DFT results

At the r2SCAN level, the (110) Co1 Hf5 Zn4 surface [P4/mmm, #123] (4.6 Å film) shows a surface energy γ of 1.88 J m-2. At the r2SCAN level, the (100) As3 B1 Ga2 surface [I-4m2, #119] (7.5 Å film) shows a surface energy γ of 0.72 J m-2. At the MACE-MPA-0 (machine-learned potential) level, the (11-20) Co4 Ga3 Zn1 surface [R-3m, #166] (8.0 Å film) shows a surface energy γ of 1.61 J m-2. At the r2SCAN level, the (110) Hf1 O2 surface [Pca2<sub>1</sub>, #29] (7.2 Å film) shows a surface energy γ of 1.70 J m-2. At the PET-MAD-S 1.6 (machine-learned potential) level, the (010) surface of RbGeF2Cl [P21/m] (12.0 Å film) shows a surface energy γ of 0.17 J m-2. At the vdW-DF level, the (101) surface of RuPt5Pd4 [P4/mmm] (10.8 Å film) (remark: doubtful: it includes the strain energy of another functional's geometry) shows a surface energy γ of 1.72 J m-2. At the HISS level, the (100) ordered In<sub>0.4</sub>Al<sub>0.6</sub>P<sub>0.4</sub>As<sub>0.6</sub> surface [C2, #5] (4.5 Å film) (remark: doubtful: it includes the strain energy of another functional's geometry) shows a surface energy γ of 1.32 J m-2. At the r2SCAN level, the (100) Sb1 Zn2 Zr1 surface [I-4m2, #119] (6.0 Å film) shows a surface energy γ of 1.24 J m-2. At the LDA level, the (10-10) Al1 Mg3 Y3 Zn2 surface [P-62m, #189] (13.1 Å film) (remark: doubtful: it includes the strain energy of another functional's geometry) shows a surface energy γ of 1.36 J m-2. According to HSE06, the (11-20) ordered Sr<sub>0.5</sub>Ca<sub>0.5</sub>CuP surface [P-3m1, #164] (8.0 Å film) (remark: doubtful: it includes the strain energy of another functional's geometry) has a surface energy γ of 1.01 J m-2. According to OFR2, the (311) B1 Ni2 surface [Fm-3m, #225] (8.7 Å film) (remark: doubtful: it includes the strain energy of another functional's geometry) has a surface energy γ of 2.69 J m-2. At the WC level, the (101) Au4 Lu1 surface [I4/m, #87] (10.5 Å film) (remark: doubtful: it includes the strain energy of another functional's geometry) shows a surface energy γ of 1.49 J m-2. According to CHGNet 0.3.0 (machine-learned potential), the (100) Ag2 Ba1 Ga1 Sn1 surface [P4/nmm, #129] (4.7 Å film) has a surface energy γ of 0.27 J m-2. According to SCAN, the (010) surface of SrTiO3 [P21/m] (7.7 Å film) (remark: doubtful: it includes the strain energy of another functional's geometry) has a surface energy γ of 0.86 J m-2. According to r2SCAN+D3(BJ)-ATM, the (010) ordered Ga<sub>0.6</sub>Al<sub>0.4</sub>P<sub>0.2</sub>As<sub>0.8</sub> surface [Cm, #8] (6.0 Å film) has a surface energy γ of 0.98 J m-2. At the r2SCAN+SOC level, the (10-10) Nb2 Ru3 Ti1 surface [P-3m1, #164] (15.2 Å film) (remark: doubtful: the cells may differ in a second way, such as a distortion that only some of them made, so their differences needn't come from the stated change) shows a surface energy γ of 2.34 J m-2.